compound, space group, functional, computed VBM–CBM gap [eV]
Cu15Ni, "P-6m2, hexagonal", r²SCAN, 0.00